First-principles data

## RbLiCrO4 [P31c], F at the O position (5-fold site), 1 of 24 replaced
DFT-PBEsol results
net spin magnetisation per cell: 1 Bohr magnetons
maximum site-projected spin moment: 0.711 Bohr magnetons

## ordered Cs1.5Li1.5As [R-3m], neutral vacant Cs site (18-fold site), 32-site supercell
MGGAC results
net spin magnetisation per cell: 0.995 Bohr magnetons
maximum site-projected spin moment: 0.053 Bohr magnetons

## rhombohedral BaTiO3 [R3m], Cr substituting for Ti, 25% Cr
r2SCAN+rVV10 results
net spin magnetisation per cell: 2 Bohr magnetons
maximum site-projected spin moment: 1.683 Bohr magnetons

## AuInTe2, neutral Au vacancy in a sheet, 32-atom cell
r2SCAN+D3(BJ) results
net spin magnetisation per cell: 1 Bohr magnetons
maximum site-projected spin moment: 0.297 Bohr magnetons

## IrRh [R-3m], Co at the Ir position, 1 of 16 replaced
DFT-HSE06 results
remark: doubtful
net spin magnetisation per cell: 1.416 Bohr magnetons

## Rb3NbSe3Te [R3m], neutral vacant Nb site, 32-site supercell
DFT-PBEsol results
net spin magnetisation per cell: 1 Bohr magnetons
maximum site-projected spin moment: 0.223 Bohr magnetons

## Pm2O3 [P-3m1], neutral Pm vacancy, 30-atom cell
PBEsol+SOC results
remark: 4f moments left out
net spin magnetisation per cell: 2.991 Bohr magnetons
maximum site-projected spin moment: 0.464 Bohr magnetons
max. abs. orbital moment on a single atom: 0.003 Bohr magnetons

## tetragonal Zn2TiO4, Fe at the Zn position (4-fold site), 1 of 8 replaced
DFT-PBEsol results
net spin magnetisation per cell: 4.001 Bohr magnetons
maximum site-projected spin moment: 3.305 Bohr magnetons